First-principles data

Compound; Space group; Method; Remark; Result
CaPtSe3; P6_3/mmc; LDA; -; mean density of states in a window of roughly ±0.2 eV centred on E_F 0.211 states/eV per atom
FeRhAu; P4/nmm; rMS-RPBEl; doubtful: it includes the strain energy of another functional's geometry; E_f 0.00 eV atom⁻¹